{"formula": "AlZr3", "sg": "Pm-3m", "case": "crystal structure from r2SCAN", "xc": "LAK", "specific Sharvin conductance, (001) plane [×10¹⁵ S/m²]": 0.523, "specific Sharvin conductance, (110) plane [×10¹⁵ S/m²]": 0.521, "specific Sharvin conductance, (111) plane [×10¹⁵ S/m²]": 0.505}
{"formula": "bixbyite-phase Y2O3 (111) surface after fluorination (9.3 × 10¹⁴ F atoms/cm²)", "case": "surface Y atom (bonded to 4 O and 3 F; 1.3 Å below the surface's top heavy atom; one of 8 alike)", "xc": "PBEsol ΔSCF on r2SCAN+rVV10 geometries", "remark": "its lab check passed, but had no case like this; one of several forms of this termination; less sure for a transition metal in a compound", "ΔE_B(Y 3d5/2) relative to the substrate line [eV]": 1.10}
{"formula": "low-density amorphous form of SiO2", "case": "one H2 molecule, lowest-energy site in one cell, centered 3.11 Å from the nearest atom of the pristine glass, shortest contact H–O 2.77 Å", "xc": "r2SCAN+rVV10", "remark": "not checked against measurements; the glass is a bond-switching model", "solution energy (relative to the free gas, negative if bound) [eV]": -0.11, "zero-point energy correction to the solution energy [eV]": 0.05}
{"formula": "a-InGaZnO4 (cooling rate 3 K/ps)", "case": "Ga atom (bonded to 5 O at 1.86 to 2.04 Å), melt-quench model no. 7, without defects", "xc": "LAK on r2SCAN geometries", "remark": "such values missed their lab check; a learned potential made the glass", "⁷¹Ga quadrupole coupling C_Q (eQV_zz/h) [MHz]": -13.1}